- In<sub>3</sub>Sb<sub>2</sub> (10-10) (space group P-3m1), d<sub>slab</sub> = 12.7 Å: DFT-HSE06 WF 4.3 eV
- NiGeP3 (space group Cc), (010) surface, 10.6 Å film: PET-OMat-S (machine-learned potential) E<sub>surf</sub> 0.7 J/m²
- AlY<sub>6</sub>Sb<sub>2</sub> (space group P-62m), point defect V<sub>Y</sub><sup>0</sup> (11-fold site), 27-atom cell, μ<sub>i</sub> = μ<sub>i</sub>(pure element): r2SCAN+SOC (remark: doubtful: it includes the strain energy of another functional's geometry) formation energy E<sub>f</sub> 1.8 eV
- lautite (CuAsS): DFT-r2SCAN D(E) averaged from about 0.4 eV below to about 0.4 eV above E<sub>F</sub> 0.072 states/eV per atom
- MnNi4Ge, (100) film, about 11 Å thick (on the ordered crystal's own axes), with Fe for the outermost Ni: DFT-PBEsol total magnetic moment per atom 1.0 Bohr magnetons per atom
- Al<sub>3</sub>Zn<sub>2</sub> (space group P-3m1), point defect B<sub>i</sub><sup>0</sup>, periodic cell with 35 atoms: DFT (LDA) D(E) averaged from about 0.4 eV below to about 0.4 eV above E<sub>F</sub> 0.330 states/eV per atom
- Co<sub>6</sub>HfAs<sub>4</sub> (space group P-6m2), point defect O<sub>i</sub><sup>0</sup>, periodic cell with 33 atoms: AM05 D(E) averaged from about 0.4 eV below to about 0.4 eV above E<sub>F</sub> 0.724 states/eV per atom
- CaSb (10-10) (space group P6<sub>3</sub>/mmc), d<sub>slab</sub> = 4.1 Å: revTPSS (remark: doubtful: it includes the strain energy of another functional's geometry) E<sub>surf</sub> 0.6 J/m²
- Pd3Zn2Al2 (space group R-3m), (0001) surface, 20.4 Å film: MACE-MPA-0 (machine-learned potential) E<sub>surf</sub> 1.0 J/m²
- RuV<sub>2</sub> (space group P-3m1): PET-OMat-S (machine-learned potential) G<sub>H</sub> 95.02 GPa, E<sub>VRH</sub> 249.5 GPa, elastic constant C<sub>11</sub> 355.1 GPa, elastic constant C<sub>12</sub> 177.4 GPa, elastic constant C<sub>13</sub> 151.4 GPa, elastic constant C<sub>33</sub> 331.6 GPa
- Co<sub>5</sub>Ba<sub>5</sub>O<sub>14</sub> (space group P-3m1): WC largest local spin magnetic moment μ<sub>spin</sub> 2.652 μ_B
- NbCu2 (space group I4/mmm), (101) surface, 10.5 Å film: PET-OMAD-S (machine-learned potential) E<sub>surf</sub> 2.2 J/m²